As measured, NbGe2 (phase not stated) has a band gap of 0 eV (metallic, no gap). Within PBEsol+DMFT, niobium digermanide (I4/mmm) is found to have a calculated bandgap of 0.0 eV.

Within GGA-PBEsol, Ba2CaSrTaNbO9 (P3m1) is found to have a calculated bandgap of 3.2 eV.

Within HSE, Ga2V4CN (P-3m1) is found to have a calculated bandgap of 0.0 eV.

Within r²SCAN, molybdenum disilicide (P4/mmm) (in the unit cell of MoAl2) is found to have a calculated bandgap of 0.0 eV.